Calculations on one impact of a neutral 25 eV He atom on clean W(100) (incident along the normal, on a line that passes 1.87 Å from W at the top and 0.60 Å from W 1.5 Å below the top, slab at 0 K, at the moment of the greatest force on the projectile) with r2SCAN meta-GGA (remark: not checked against measurements; one trajectory, not a mean) yield a potential energy relative to the slab at rest and the projectile at infinity of 17.55 eV.